DFT results

Crystal; Functional; Remark; Result
CuAu-I-type MnPt (101)/palmierite-type Sr3V2O8 (0001); r2SCAN+rVV10 with HSE06 band edges; this method failed a lab check: a barrier's change between two metals on one substrate; "n-type SBH 0.929 eV; p-type SBH 4.30 eV"
rhombohedral PdCoO2 (0001)/cubic In2O3 (100), lattice match 2; r2SCAN+rVV10 with HSE06 band edges; this method failed a lab check: a barrier's change between two metals on one substrate; "n-type SBH -0.0224 eV; p-type SBH 2.63 eV"
cubic TaN (100)/cubic KBr (100); r2SCAN+rVV10 with HSE06 band edges; this method failed a lab check: a barrier's change between two metals on one substrate; "n-type SBH 1.38 eV; p-type SBH 4.13 eV"
hexagonal V2AlC (0001)/rhombohedral CaUO4 (01-12); r2SCAN+rVV10 with HSE06 band edges; this method failed a lab check: a barrier's change between two metals on one substrate; "n-type SBH 0.541 eV; p-type SBH 3.05 eV"
hexagonal LiPd (0001)/rhombohedral La2GeI2 (0001); r2SCAN+rVV10 with HSE06 band edges; this method failed a lab check: a barrier's change between two metals on one substrate; "n-type SBH 0.188 eV; p-type SBH 0.448 eV"
P63/mmc Hf(10-11) on I-42d CuBSe2(110); r2SCAN+rVV10 with HSE06 band edges; this method failed a lab check: a barrier's change between two metals on one substrate; "n-type SBH 1.19 eV; p-type SBH 1.15 eV"
Ir (111) deposited on YF3 (001); r2SCAN+rVV10 with HSE06 band edges; -; n-type SBH 5.10 eV
Pm-3m CoGa(110) on R-3m KNdTe2(0001); r2SCAN+rVV10 with HSE06 band edges; "this method failed a lab check: a barrier's change between two metals on one substrate; 4f levels left out"; "n-type SBH 1.77 eV; p-type SBH -0.184 eV"
P21/m Ir4Si5(001) on I-42m Cu2CdSiTe4(001); r2SCAN+rVV10 with HSE06 band edges; this method failed a lab check: a barrier's change between two metals on one substrate; "n-type SBH 0.290 eV; p-type SBH 0.850 eV"
a-Nb0.7Si0.3O2.35 on top of 4H-SiC; r2SCAN with hybrid band edges; "a learned potential made the glass; this method failed a lab check: barrier for electrons"; conduction band discontinuity (Nb0.7Si0.3O2.35 minus 4H-SiC) -0.00800 eV
Pm-3n V3Si(110) on P31c Si3N4(10-10); r2SCAN+rVV10 with HSE06 band edges; this method failed a lab check: a barrier's change between two metals on one substrate; "n-type SBH 3.62 eV; p-type SBH 2.52 eV"
cubic TaN (100)/ferroelectric orthorhombic HfO2 (100); r2SCAN+rVV10 with HSE06 band edges; this method failed a lab check: a barrier's change between two metals on one substrate; "n-type SBH 1.19 eV; p-type SBH 4.85 eV"
cubic ScPt3 (110)/orthorhombic RuSb2 (110); r2SCAN+rVV10 with HSE06 band edges; this method failed a lab check: a barrier's change between two metals on one substrate; "n-type SBH 0.0399 eV; p-type SBH 0.482 eV"
Ag–In2AsP (110) interface; r2SCAN with HSE06 band edges; "this method failed a lab check: a barrier's change between two contacts on one III–V crystal; this method failed a lab check: a barrier's change between two nitrides or other such compounds on Si or Ge"; "n-type SBH 0.0791 eV; p-type SBH 0.672 eV"
tetragonal Hf3Si2 (110)/cubic KZnF3 (110); r2SCAN+rVV10 with HSE06 band edges; this method failed a lab check: a barrier's change between two metals on one substrate; "n-type SBH 1.18 eV; p-type SBH 5.20 eV"
Fm-3m Al(100) on Cmc21 SrBi2Ta2O9(100); r2SCAN+rVV10 with HSE06 band edges; this method failed a lab check: a barrier's change between two metals on one substrate; "n-type SBH 0.115 eV; p-type SBH 3.62 eV"
hexagonal Zr3Al3C5 (0001)/orthorhombic CaSnO3 (010); r2SCAN+rVV10 with HSE06 band edges; this method failed a lab check: a barrier's change between two metals on one substrate; "n-type SBH 0.102 eV; p-type SBH 4.11 eV"
face-centered cubic Pt (100)/orthorhombic Ba3P4 (010); r2SCAN+rVV10 with HSE06 band edges; this method failed a lab check: a barrier's change between two metals on one substrate; "n-type SBH 0.644 eV; p-type SBH 0.426 eV"
tetragonal MoSi2 (001)/wurtzite-stannite Cu2HgSiSe4 (010); r2SCAN+rVV10 with HSE06 band edges; this method failed a lab check: a barrier's change between two metals on one substrate; "n-type SBH -0.0706 eV; p-type SBH 1.11 eV"
tetragonal TiSb2 (101)/orthorhombic CaSnO3 (001), lattice match 2; r2SCAN+rVV10 with HSE06 band edges; this method failed a lab check: a barrier's change between two metals on one substrate; "n-type SBH 0.283 eV; p-type SBH 3.92 eV"
Fm-3m Al(100) on Cmcm InBr(111), fit 4; r2SCAN+rVV10 with HSE06 band edges; this method failed a lab check: a barrier's change between two metals on one substrate; "n-type SBH 0.931 eV; p-type SBH 0.375 eV"
hexagonal Re (10-11)/orthorhombic InGaN2 (010) [wurtzite (10-10)]; r2SCAN+rVV10 with HSE06 band edges; this method failed a lab check: a barrier's change between two metals on one substrate; "n-type SBH -0.236 eV; p-type SBH 1.83 eV"
α-Al (100)/orthorhombic PbCl2 (100); r2SCAN+rVV10 with HSE06 band edges; this method failed a lab check: a barrier's change between two metals on one substrate; "n-type SBH 1.42 eV; p-type SBH 2.84 eV"
tetragonal Fe2B (001)/monoclinic HfZrO4 (001) [ferroelectric hafnia (100)]; r2SCAN+rVV10 with HSE06 band edges; this method failed a lab check: a barrier's change between two metals on one substrate; "n-type SBH 1.97 eV; p-type SBH 3.75 eV"
Na on InAs(110); r2SCAN with HSE06 band edges; "this method failed a lab check: a barrier's change between two contacts on one III–V crystal; this method failed a lab check: a barrier's change between two nitrides or other such compounds on Si or Ge"; "n-type SBH -0.696 eV; p-type SBH 0.945 eV"
monolayer α-In2Se3 (octahedral In down) on Ru(10-11); r2SCAN+rVV10 with HSE06 band edges; "the sheet didn't stay whole; this method failed a lab check: a barrier's change between two contacts, against spectra"; "n-type SBH -0.228 eV; p-type SBH 1.77 eV"
rhombohedral As (0001)/cubic AlP (110); r2SCAN+rVV10 with HSE06 band edges; this method failed a lab check: a barrier's change between two metals on one substrate; "n-type SBH 0.701 eV; p-type SBH 1.56 eV"
a-Al0.5Si0.5O1.5N0.17 on top of GaN; r2SCAN with hybrid band edges; "a learned potential made the glass; this method failed a lab check: barrier for electrons"; conduction band discontinuity (Al0.5Si0.5O1.5N0.17 minus GaN) 3.26 eV
ZrSi2–InGaP2 (001) interface; r2SCAN with HSE06 band edges; "this method failed a lab check: a barrier's change between two contacts on one III–V crystal; this method failed a lab check: a barrier's change between two nitrides or other such compounds on Si or Ge"; "n-type SBH 0.889 eV; p-type SBH 0.844 eV"
Ir (111) deposited on YOF (0001); r2SCAN+rVV10 with HSE06 band edges; -; n-type SBH 3.85 eV
Al (001) deposited on CaF2 (111); r2SCAN+rVV10 with HSE06 band edges; -; n-type SBH 3.30 eV
Ho–Ga2AsSb (001) interface; r2SCAN with HSE06 band edges; "this method failed a lab check: a barrier's change between two contacts on one III–V crystal; this method failed a lab check: a barrier's change between two nitrides or other such compounds on Si or Ge; 4f levels left out"; "n-type SBH -0.114 eV; p-type SBH 0.526 eV"